According to r2SCAN+rVV10+SOC, W-substitutional Se in freestanding ML 2H-WSe₂ (remark: an unsure charge correction; such values missed their lab check) has a (-1/-2) thermodynamic transition level above the valence band edge of 2.00 eV, a (-1/-2) thermodynamic transition level below the conduction band edge of -0.59 eV and a charge-state transition energy E(-1/-2) on the absolute vacuum scale of -3.09 eV.
At the r2SCAN level, a defect pair of a Ge-on-Si substitution and H in an interstitial position in β-silicon nitride (in its lowest form at each charge) (remark: not checked against measurements) shows a (+1/-1) thermodynamic transition level above the valence band edge of 2.31 eV, a pressure coefficient of ε(+1/-1) − E_V of 0 meV/GPa and a ∂(E_CBM − ε(+1/-1))/∂P of 14 meV/GPa.
According to dielectric-dependent range-separated hybrid r2SCAN, the H-adatom defect on free-standing monolayer SnS in the puckered phase (remark: one charge is never the lowest in HSE06 (negative U); such values missed their lab check) has a (+1/0) thermodynamic transition level above the valence band edge of 1.94 eV, a (+1/0) thermodynamic transition level below the conduction band edge of 1.15 eV, a charge-state transition energy E(+1/0) on the absolute vacuum scale of -3.73 eV, a (0/-1) thermodynamic transition level above the valence band edge of 1.39 eV, a (0/-1) thermodynamic transition level below the conduction band edge of 1.69 eV and a charge-state transition energy E(0/-1) on the absolute vacuum scale of -4.28 eV.
At the HSE06 level, N on O's site in amorphous In-Zn oxide (In:Zn = 1:3) (at an O site originally bonded to Zn at 1.93 Å, Zn at 1.96 Å, In at 2.17 Å, Zn at 2.19 Å) (remark: a learned potential made the glass; not checked against measurements, and a related check on crystals missed; one site in one model) shows a (+1/-1) thermodynamic transition level above the valence band edge of 1.65 eV.
At the r2SCAN+rVV10 level, (Cr_MoV_Se) pair in suspended monolayer 2H-MoSe₂ (remark: such values missed their lab check) shows a (+1/0) thermodynamic transition level above the valence band edge of -0.08 eV, a (+1/0) thermodynamic transition level below the conduction band edge of 1.65 eV, a charge-state transition energy E(+1/0) on the absolute vacuum scale of -5.66 eV, a (0/-1) thermodynamic transition level above the valence band edge of 0.89 eV, a (0/-1) thermodynamic transition level below the conduction band edge of 0.68 eV and a charge-state transition energy E(0/-1) on the absolute vacuum scale of -4.69 eV.
At the HISS level, a defect pair of a F-on-O substitution and the O vacancy in monoclinic hafnia (on the O site with 3 Hf neighbours at a mean 2.08 Å and the O site with 3 Hf neighbours at a mean 2.08 Å, net spin 0 μB at charge +3 and 1 μB at charge +2) (remark: the pair isn't bound at some charges; this method missed its lab check) shows a (+3/+2) thermodynamic transition level above the valence band edge of 4.09 eV and a (+3/+2) thermodynamic transition level below the conduction band edge of 2.48 eV.
At the G0W0 from r2SCAN + r2SCAN relaxation energies level, a P-on-O substitution in C-type scandia (remark: an unsure finite-size correction; the host's gap may be too narrow; not converged with the cell's size; not checked against measurements) shows a (+5/+3) thermodynamic transition level above the valence band edge of 2.68 eV.
According to DD-RSH-CAM + a hydrogenic model with r2SCAN's band mass, interstitial Mg in trigonal Te in P3121 (remark: an unsure finite-size correction; a lower state may be missing; spin-orbit coupling matters here, and is left out; this method missed its lab check) has a (+2/+1) thermodynamic transition level above the valence band edge of 0.44 eV, a (+2/+1) thermodynamic transition level below the conduction band edge of 0.00 eV, a (+1/0) thermodynamic transition level above the valence band edge of 0.44 eV and a (+1/0) thermodynamic transition level below the conduction band edge of 0.00 eV.